Computed values

We ran r2SCAN on r2SCAN+rVV10 geometries on a C atom (bonded to 3 H and C; one of 2 alike) of intact adsorbed Ru(EtCp)2 on bare a-InGaZnO4 (coverage 0.86 × 10¹⁴ cm⁻²) (remark: one small patch, and a learned potential made the glass; a bond of the surface opens) and found that its net Bader charge of the carbon atom in the ground state is 0.00 e, its Bader charge of C with the core hole (hole charge included) is -1.10 e, its increase in the adsorbate's Bader electron population with the core hole (an overestimate of the charge transfer) is 0.12 and its range (max − min) of C 1s shifts over like atoms in the initial-state approximation is 0.09 eV.
When the reaction CH3* + H* → CH4(g) (recombinative desorption) at the two atoms of one dimer (Si-CH3 and Si-H) on otherwise Cl-covered Si(001)-2×1 (2.36 nm² cell) is calculated with r2SCAN+rVV10 (remark: the reference surface relaxed to a lower form), the out-of-plane dipole moment change per cell from the starting surface to the transition state (outward positive) is 0.10 e Å, the net charge on the reacting H atom from Hirshfeld population analysis of the transition state is 0.04 e, the net charge on the reacting C atom from Hirshfeld population analysis of the transition state is -0.14 e and the post-step minus pre-step surface dipole moment per cell (outward positive, any released gas excluded) is -0.14 e Å.
When Mn in an interstitial position (Mn_i) in 2H-WS2 is calculated with DD-RSH-CAM, the distance between Mn and its nearest neighbor S in the +2 charge state is 2.47 Å and the distance between Mn and its nearest neighbor S in the +1 charge state is 2.49 Å.
We ran r2SCAN meta-GGA on polar o-Hf0.5Zr0.5O2 with 6.25% of the cations replaced by Ti (in-plane lattice fixed to the polar phase's (001) plane at -2% biaxial strain, most stable orientation of this phase, one Hf15Zr15Ti2O64 special quasirandom structure) (remark: not checked against measurements) and found that its computed VBM–CBM gap (counting any defect levels) is 3.41 eV.
We ran scalar-relativistic r2SCAN on the isolated neutral He–Ir diatomic system (lowest-lying state found, unrestricted orbitals) and found that its number of excess majority-spin electrons at a distance of 0.35 Å is 1, its number of excess majority-spin electrons at a distance of 0.4 Å is 1, its number of excess majority-spin electrons at a distance of 0.45 Å is 1, its number of excess majority-spin electrons at a distance of 0.5 Å is 1, its number of excess majority-spin electrons at a distance of 0.6 Å is 1 and its number of excess majority-spin electrons at a distance of 0.7 Å is 1.
We ran HSE06 + one-dimensional multiphonon theory on Hg on the Si site (HgSi) in beta-Si3N4 (spin state with total moment 1 μB for defect charge -1 and 0 μB for defect charge -2) (remark: from an extrapolated curve; other routes probably dominate; such values missed their lab check badly, and real capture can be far faster) and found that its direct multiphonon-emission cross section for valence-band hole capture at 300 K, q = -2 is 1.7e-17 cm², its direct multiphonon-emission cross section for valence-band hole capture at 150 K, q = -2 is 2.5e-17 cm², its direct multiphonon-emission cross section for valence-band hole capture at 450 K, q = -2 is 1.9e-17 cm², its direct multiphonon rate coefficient for hole capture at T = 300 K into the defect with initial charge q = -2 is 2e-10 cm³/s and its Ea of the hole-capture cross-section σp(T) around 300 K (initial charge state q = -2) is 0.00 eV.
When the reaction O-H* + Hf(NMe2)4 → O-Hf(NMe2)3* + HNMe2 (Hf(NMe2)4 = tetrakis(dimethylamido)hafnium) at a full inhibitor layer of pyridine (bound by pyridine + H* → C5H6N*; 1.4 per nm²) on a-TiO2 slab with 4.1 surface OH per nm² (1.46 nm² surface unit cell, gas-phase pressure of 10 Pa) is calculated with transition-state theory on HSE06-D3(BJ)//r2SCAN+rVV10 (remark: not checked against measurements; from a constrained structure, not a true saddle; one patch of a glass that a learned potential made; the reference layer relaxed to a lower form; with estimated vibrations), the Arrhenius activation energy referenced to the adsorbed state at 250 °C is 0.56 eV, the log10 of the surface reaction rate constant relative to the adsorbed state, k in s⁻¹, T = 250 °C is 7.7 and the log10 of the fraction of impinging molecules that react at 250 °C is 0.0.
When an O atom (bonded to 2 In, 1 Ga and 1 Zn; 3.30 Å from the defect) at interstitial H (charge -1; as a hydroxyl; nearest metals Ga at 2.3 Å, In at 2.4 Å, In at 2.6 Å, Zn at 2.7 Å and In at 2.9 Å) in amorphous 2:1:2 indium-gallium-zinc oxide is calculated with HSE06 on r2SCAN geometries (remark: such values missed their lab check; a learned potential made the glass; metals trap two of the electrons, and in HSE06 such forms are almost never as stable as charge +1), the nuclear quadrupole coupling constant C_Q of ¹⁷O is -2.02 MHz.